formula & symmetry & system & theory & size of cubic forces relative to harmonic forces in per cent for classical thermal motion & percentage of the inverse lifetime of heat-carrying phonons due to four-phonon collisions & off-diagonal contribution to lattice thermal conductivity in percent \\
\hline
MoO2 (molybdenum oxide) & Fm-3m, #225 & at T = 600 K & r2SCAN+U & 15 & 4 & 3 \\
ZrSeS & P3m1, #156 & at T = 600 K & r2SCAN+rVV10 & 25 & 13 & 3 \\
ordered In0.25Ga0.75Se & P6_3mc, #186 & at T = 600 K & r2SCAN+rVV10 & 26 & 18 & 1 \\
Fe2Ag2Sr3O5Se2 & I4/mmm, #139 & at T = 300 K & r2SCAN & 17 & 16 & 28 \\
Sr4OF6 & P4_2/nmc, #137 & at T = 300 K & r2SCAN & 21 & 6 & 8 \\
Y3VO6 (yttrium vanadium oxide) & Cmc2_1, #36 & at T = 600 K & r2SCAN+U & 21 & 9 & 28 \\
BaCu2F7 (barium copper fluoride) & C2/c, #15 & at T = 300 K & r2SCAN & 22 & 8 & 24 \\
Mo2ScO7F & P2/c, #13 & at T = 300 K & r2SCAN & 15 & 8 & 12 \\